Simulation summary

B3 Si1 (space group Imma), (010) face; DFT-r2SCAN (remark: may be polar); surface energy: 2.1 J/m²